DFT results

Calculations on monoclinic SrCu2GeS4 (C2) with DFT-r2SCAN yield an avg. Bader charge (Sr) of 1.58 e, an avg. Bader charge (Cu) of 0.47 e, an avg. Bader charge (Ge) of 1.39 e and an avg. Bader charge (S) of -0.98 e.
Calculations on Ca3Pd7P2 (Cmmm) with DFT-r2SCAN yield a cell volume per atom of 17.9 Å³/atom.
Calculations on tetragonal Rb2TlPaF8 (I-4m2) with DFT-r2SCAN yield an electric field gradient (EFG) Vzz at thallium nuclei of -2.99 ×10²¹ V/m², an electric field gradient asymmetry η at the thallium nucleus of 0.00, an electric field gradient (EFG) Vzz at protactinium nuclei of -0.43 ×10²¹ V/m², an electric field gradient asymmetry η at the protactinium nucleus of 0.00, an electric field gradient (EFG) Vzz at fluorine nuclei of 4.95 ×10²¹ V/m² and an electric field gradient asymmetry η at the fluorine nucleus of 0.12.
Calculations on monoclinic Tl2In2CrCl6 (C2/m) with DFT-HSE06 yield a calculated minimum direct energy gap of 2.50 eV and a calculated fundamental gap including spin–orbit effects of 2.47 eV.
With r²SCAN+rVV10, we obtain for monoclinic CrAmO6 (C2) an Am-site μ_spin magnitude (incl. SOC) of 2.42 μ_B and a net spin magnetisation including spin-orbit coupling of 2.88 μB per formula unit.
Calculations on orthorhombic Sc4RuGa3 (Pmm2) with DFT-r2SCAN yield a reflectance at a wavelength of 450 nm of 46 %, a reflectance at a wavelength of 550 nm of 51 %, a reflectance at a wavelength of 633 nm of 56 % and a reflectance at a wavelength of 650 nm of 57 %.
With r²SCAN+rVV10 shifted to the HSE06 gap, we obtain for triclinic PdPaF6 (P-1) a n∞ of 1.88, a clamped-ion dielectric permittivity ε(∞) of 3.52, an optical constant n at 589 nm of 2.08, a Δn (long-wavelength limit) of 0.276, an optical birefringence at 589 nm of 0.404 and an absorption threshold for vertical transitions at α = 1 μm⁻¹ of 2.02 eV.
With r²SCAN+rVV10, we obtain for tetragonal LaEu2SnN (P4/mmm) an abs(CQ) for N of 0.614 MHz and a highest NQR transition frequency for N of 0.461 MHz.
With DFT-r2SCAN, we obtain for monoclinic Sr3Ni2As4 (C2/m) a cell volume per atom of 22.5 Å³/atom.
With DFT-r2SCAN, we obtain for orthorhombic UNiRuPt (Pmmm) a colour parameter L* of 79, an a* coordinate in CIELAB color space of 3, a colour coordinate b* of -1 and a chroma (C*ab) of 3.
With DFT-r2SCAN, we obtain for monoclinic TiMo3As4 (Pm) a ρ × λ (worst axis) of 27.6 ×10⁻¹⁶ Ω m².
Calculations on tetragonal Pd5In2Sn (I4/mmm) with DFT-r2SCAN yield a formation energy per atom of -0.50 eV/atom.